Calculated properties

Formula & Symmetry & Method & Remark & Excess enthalpy over a mechanical mixture of P2/m Fe3Ni5 and P2/m Fe3Au5 [meV per atom] \\
\hline
Au4NiFe3 & No. 10 & EAM (force field) & doubtful: the cell and its end members may not have kept one structure & -37.60 \\